DFT results

Calculations on trigonal RhPtMnO₆ (P3̄1c) with r2SCAN meta-GGA yield a mean Bader basin volume (Mn) of 7.2 Å³, a mean Bader basin volume (Pt) of 11.6 Å³, a mean Bader basin volume (Rh) of 10.4 Å³ and a mean Bader basin volume (O) of 10.0 Å³. With r2SCAN meta-GGA, we obtain for Ti3Ni12Al (P4/mmm) a mean Bader basin volume (Ti) of 8.8 Å³, a mean Bader basin volume (Ni) of 12.4 Å³ and a mean Bader basin volume (Al) of 5.2 Å³. Calculations on tetragonal Ca₂Ba₂SbAsO (I4mm) with r2SCAN+rVV10 yield a mean Bader basin volume (Ba) of 29.6 Å³, a mean Bader basin volume (Ca) of 13.7 Å³, a mean Bader basin volume (Sb) of 50.4 Å³, a mean Bader basin volume (As) of 44.5 Å³ and a mean Bader basin volume (O) of 16.7 Å³. With r2SCAN meta-GGA, we obtain for monoclinic Zr₃C₂N (C2/c) a mean Bader basin volume (Zr) of 11.4 Å³, a mean Bader basin volume (C) of 14.5 Å³ and a mean Bader basin volume (N) of 13.2 Å³. With r2SCAN meta-GGA, we obtain for monoclinic OsTl₃Cs₂O₆ (C2/m) a mean Bader basin volume (Cs) of 32.1 Å³, a mean Bader basin volume (Tl) of 29.2 Å³, a mean Bader basin volume (Os) of 9.8 Å³ and a mean Bader basin volume (O) of 14.0 Å³. Calculations on monoclinic C₁₄H₁₄Cl₂Sn (C2/c) with r2SCAN+rVV10 yield a mean Bader basin volume (Sn) of 17.9 Å³, a mean Bader basin volume (C) of 11.1 Å³, a mean Bader basin volume (H) of 6.8 Å³ and a mean Bader basin volume (Cl) of 31.8 Å³. Calculations on orthorhombic SnMnCs₂Te₄ (Fddd) with r2SCAN+rVV10 yield a mean Bader basin volume (Cs) of 41.4 Å³, a mean Bader basin volume (Mn) of 17.0 Å³, a mean Bader basin volume (Sn) of 24.6 Å³ and a mean Bader basin volume (Te) of 50.9 Å³. With r2SCAN+rVV10, we obtain for monoclinic C₈H₆Br₄ (P2₁/c) a mean Bader basin volume (C) of 9.8 Å³, a mean Bader basin volume (H) of 6.1 Å³ and a mean Bader basin volume (Br) of 34.6 Å³. With r2SCAN meta-GGA, we obtain for monoclinic Eu₂Mo₃O₁₀(SeO₃)₂·H₂O (P2₁/m) a mean Bader basin volume (Eu) of 15.0 Å³, a mean Bader basin volume (Mo) of 9.1 Å³, a mean Bader basin volume (H) of 1.7 Å³, a mean Bader basin volume (Se) of 15.5 Å³ and a mean Bader basin volume (O) of 15.1 Å³. Calculations on orthorhombic C₁₀H₁₈AuClCuN₄O₄ (C222₁) with r2SCAN+rVV10 yield a mean Bader basin volume (N) of 14.7 Å³, a mean Bader basin volume (H) of 6.2 Å³, a mean Bader basin volume (Cu) of 9.8 Å³, a mean Bader basin volume (Au) of 33.6 Å³, a mean Bader basin volume (C) of 9.0 Å³ and a mean Bader basin volume (O) of 16.6 Å³. With r2SCAN meta-GGA, we obtain for monoclinic Ni₈LaSi₃ (C2/c) a mean Bader basin volume (La) of 18.5 Å³, a mean Bader basin volume (Ni) of 11.8 Å³ and a mean Bader basin volume (Si) of 12.1 Å³. With r2SCAN meta-GGA, we obtain for orthorhombic IrCo₅Mn₆ (Immm) a mean Bader basin volume (Mn) of 10.4 Å³, a mean Bader basin volume (Co) of 12.4 Å³ and a mean Bader basin volume (Ir) of 18.7 Å³. Calculations on Mg3Sb2 (Fdd2) with r2SCAN+rVV10 yield a mean Bader basin volume (Mg) of 8.5 Å³ and a mean Bader basin volume (Sb) of 58.6 Å³. Calculations on trigonal GaCo₃Fe₂ (P3̄m1) with r2SCAN meta-GGA yield a mean Bader basin volume (Fe) of 10.7 Å³, a mean Bader basin volume (Co) of 11.8 Å³ and a mean Bader basin volume (Ga) of 11.7 Å³. Calculations on rhombohedral Zn₂AuMgY₄ (R3̄m) with r2SCAN meta-GGA yield a mean Bader basin volume (Y) of 18.2 Å³, a mean Bader basin volume (Mg) of 15.6 Å³, a mean Bader basin volume (Au) of 35.0 Å³ and a mean Bader basin volume (Zn) of 33.5 Å³. Calculations on monoclinic BiAt (C2/m) with r2SCAN+rVV10 yield a mean Bader basin volume (Bi) of 34.7 Å³ and a mean Bader basin volume (At) of 49.7 Å³.